Simulation summary

- magnesium tin nitride (MgSnN2) (space group I-42d): r2SCAN meta-GGA electron effective mass 0.17 m₀
- Ba3MoO6 (barium molybdenum oxide) (space group C2/m): AK13 (remark: doubtful) electron effective mass 1.52 m₀
- MgCdZnTeSe2 (space group C2): HSE06 hybrid DFT electron effective mass 0.14 m₀
- K3HF2 (space group Immm): HSE06 hybrid DFT electron effective mass 0.99 m₀
- Ca4AsSe2Cl (space group I4/mmm): mTASK (remark: doubtful) electron effective mass 0.44 m₀
- LiAs3O8 (space group C2/m): DFT (PBEsol) electron effective mass 0.55 m₀
- CaAgSb (calcium silver antimonide) (space group P63mc): mBEEF (remark: doubtful: the gap is so narrow that the bands may be inverted) electron effective mass 0.32 m₀
- yttrium fluoroselenide (YSeF) (space group P-6m2): LAK electron effective mass 0.36 m₀
- Rb2HgZnF6 (rubidium mercury zinc fluoride) (space group Fm-3m): BEEF-vdW electron effective mass 0.44 m₀
- Cs2K3NaH4Br2 (space group Amm2): BEEF-vdW electron effective mass 0.60 m₀
- Sc6InN7 (space group R-3): r2SCAN meta-GGA electron effective mass 0.39 m₀
- Th2As2Se (space group P-3m1): mBEEF electron effective mass 0.26 m₀
- In3GaAl2Sb6 (space group P3m1): TASK electron effective mass 0.06 m₀
- MgBeSi2As4 (space group I-4): TM electron effective mass 0.39 m₀
- FeAuF6 (iron gold fluoride) (space group R-3): r2SCAN meta-GGA electron effective mass 2.61 m₀
- Na2Ag2TiSe4 (sodium silver titanium selenide) (space group C222): DFT (PBEsol) electron effective mass 0.49 m₀
- CuInSiSe4 (space group I-4): OFR2 electron effective mass 0.18 m₀
- Ge2BiNbO6 (space group R3): rVV10 electron effective mass 3.11 m₀
- NaBa2CsCl6 (sodium barium cesium chloride) (space group R3): SCAN electron effective mass 0.47 m₀
- Ba2AgCuTe2F2 (space group P-4m2): DFT (PBEsol) electron effective mass 0.33 m₀
- Cd5S2Te3 (space group Imm2): r2SCAN meta-GGA electron effective mass 0.10 m₀
- Ba2Sn3PbO6 (barium tin lead oxide) (space group P1): BEEF-vdW (remark: doubtful) electron effective mass 0.83 m₀
- Zn3Cd3SeTe5 (space group P3m1): r2SCAN meta-GGA electron effective mass 0.13 m₀
- Sr2MgZr3N6 (strontium magnesium zirconium nitride) (space group C2/m): r2SCAN meta-GGA (remark: doubtful) electron effective mass 0.33 m₀
- SrAg2Te2 (strontium silver telluride) (space group P-3m1): HSE06 hybrid DFT electron effective mass 0.14 m₀
- AlSiO3 (space group P-31m): PBEsol+D3(BJ) electron effective mass 1.07 m₀
- ScInTe3 (scandium indium telluride) (space group Cmc21): optB88-vdW electron effective mass 0.47 m₀
- BaCdF4 (barium cadmium fluoride) (space group Cmc21): DFT (PBEsol) electron effective mass 0.57 m₀
- RbNa2TaSe4 (rubidium sodium tantalum selenide) (space group I-42m): r2SCAN+D3(BJ) electron effective mass 1.04 m₀
- CaAg2GeS4 (space group I222): v2-sregTM electron effective mass 0.27 m₀
- Li2MgI4 (lithium magnesium iodide) (space group C2/m): DFT (PBEsol) (remark: doubtful) electron effective mass 0.56 m₀
- Li2TlI3 (lithium thallium iodide) (space group P-4m2): DFT-LDA electron effective mass 0.41 m₀